Simulation summary

With PET-OMat-S (machine-learned potential), we obtain for Ti<sub>4</sub>NbN<sub>4</sub> in I4/m, tetragonal an elastic stiffness c44 of 114.0 GPa, a Poisson's ratio (Voigt–Reuss–Hill average) of 0.270, a longitudinal sound speed in the polycrystalline material of 8.496 km/s, a transverse acoustic velocity v<sub>T</sub> in polycrystalline form of 4.772 km/s and a θ<sub>D</sub> from the mean sound velocity of 714.2 K.
With PET-MAD-S 1.6 (machine-learned potential), we obtain for RbYTl<sub>2</sub>I<sub>6</sub> in R3, rhombohedral an elastic stiffness c44 of 4.19 GPa, a highest Gamma-point phonon wavenumber of the calculated cell of 146.0 cm⁻¹, a Poisson's ratio (Voigt–Reuss–Hill average) of 0.406, a longitudinal sound speed in the polycrystalline material of 1.714 km/s, a transverse acoustic velocity v<sub>T</sub> in polycrystalline form of 0.682 km/s and a θ<sub>D</sub> from the mean sound velocity of 62.88 K.
With PET-MAD-S 1.6 (machine-learned potential), we obtain for LuTlPo<sub>2</sub> in R-3m, rhombohedral an elastic stiffness c44 of 19.41 GPa, a Poisson's ratio (Voigt–Reuss–Hill average) of 0.243, a longitudinal sound speed in the polycrystalline material of 2.364 km/s, a transverse acoustic velocity v<sub>T</sub> in polycrystalline form of 1.377 km/s and a θ<sub>D</sub> from the mean sound velocity of 137.0 K.
Calculations on Sc<sub>2</sub>TaCo<sub>3</sub> in P4/mmm, tetragonal with MACE-MPA-0 (machine-learned potential) yield an elastic stiffness c44 of 54.91 GPa, a Poisson's ratio (Voigt–Reuss–Hill average) of 0.300, a longitudinal sound speed in the polycrystalline material of 5.096 km/s, a transverse acoustic velocity v<sub>T</sub> in polycrystalline form of 2.723 km/s and a θ<sub>D</sub> from the mean sound velocity of 367.4 K.
With PET-OMat-S (machine-learned potential), we obtain for La4PdAg3 in P4/mmm an elastic stiffness c44 of 8.07 GPa, a Poisson's ratio (Voigt–Reuss–Hill average) of 0.391, a longitudinal sound speed in the polycrystalline material of 3.017 km/s, a transverse acoustic velocity v<sub>T</sub> in polycrystalline form of 1.275 km/s and a θ<sub>D</sub> from the mean sound velocity of 142.5 K.
Calculations on SrFe<sub>2</sub>O<sub>6</sub> in P-31m, trigonal with PET-OMat-S (machine-learned potential) yield an elastic stiffness c44 of 41.86 GPa, a highest Gamma-point phonon wavenumber of the calculated cell of 604.4 cm⁻¹, a Poisson's ratio (Voigt–Reuss–Hill average) of 0.286, a longitudinal sound speed in the polycrystalline material of 6.115 km/s, a transverse acoustic velocity v<sub>T</sub> in polycrystalline form of 3.350 km/s and a θ<sub>D</sub> from the mean sound velocity of 472.8 K.
Calculations on Mg<sub>4</sub>AuZn<sub>3</sub> in R-3m, rhombohedral with PET-MAD-S 1.6 (machine-learned potential) yield an elastic stiffness c44 of 23.19 GPa, a Poisson's ratio (Voigt–Reuss–Hill average) of 0.307, a longitudinal sound speed in the polycrystalline material of 3.937 km/s, a transverse acoustic velocity v<sub>T</sub> in polycrystalline form of 2.077 km/s and a θ<sub>D</sub> from the mean sound velocity of 267.4 K.
Calculations on IrCo<sub>2</sub>Ni<sub>2</sub>Al<sub>5</sub> in P4mm, tetragonal with PET-OMat-S (machine-learned potential) yield an elastic stiffness c44 of 122.3 GPa, a Poisson's ratio (Voigt–Reuss–Hill average) of 0.290, a longitudinal sound speed in the polycrystalline material of 6.141 km/s, a transverse acoustic velocity v<sub>T</sub> in polycrystalline form of 3.339 km/s and a θ<sub>D</sub> from the mean sound velocity of 481.1 K.
With PET-OMAD-S (machine-learned potential), we obtain for Pt2AuCuPd4 in I4/mmm an elastic stiffness c44 of 87.41 GPa, a highest Gamma-point phonon wavenumber of the calculated cell of 232.9 cm⁻¹, a formation energy referenced to the I4/mmm phases of Pt<sub>2</sub>AuCu<sub>5</sub> and Pt<sub>2</sub>AuPd<sub>5</sub> of -1.409 meV per atom, a Poisson's ratio (Voigt–Reuss–Hill average) of 0.381, a longitudinal sound speed in the polycrystalline material of 4.284 km/s and a transverse acoustic velocity v<sub>T</sub> in polycrystalline form of 1.881 km/s.
Calculations on ZrTiCoPd in P4mm, tetragonal with EAM (force field) (remark: doubtful: it relaxed to a cell whose proportions differ from the given one's by over 8%) yield an elastic stiffness c44 of 77.83 GPa, a Poisson's ratio (Voigt–Reuss–Hill average) of 0.385, a longitudinal sound speed in the polycrystalline material of 5.037 km/s, a transverse acoustic velocity v<sub>T</sub> in polycrystalline form of 2.178 km/s and a θ<sub>D</sub> from the mean sound velocity of 286.8 K.
Calculations on Zn<sub>4</sub>S<sub>3</sub>Te in I-42m, tetragonal with Stillinger-Weber (force field) yield an elastic stiffness c44 of 41.57 GPa, a highest Gamma-point phonon wavenumber of the calculated cell of 446.1 cm⁻¹, a Poisson's ratio (Voigt–Reuss–Hill average) of 0.320, a longitudinal sound speed in the polycrystalline material of 5.359 km/s, a transverse acoustic velocity v<sub>T</sub> in polycrystalline form of 2.758 km/s and a θ<sub>D</sub> from the mean sound velocity of 327.6 K.
Calculations on Cs<sub>4</sub>MgP<sub>2</sub> in R-3m, rhombohedral with HSE06 yield an elastic stiffness c44 of 3.56 GPa, a Poisson's ratio (Voigt–Reuss–Hill average) of 0.315, a longitudinal sound speed in the polycrystalline material of 2.481 km/s, a transverse acoustic velocity v<sub>T</sub> in polycrystalline form of 1.289 km/s and a θ<sub>D</sub> from the mean sound velocity of 119.7 K.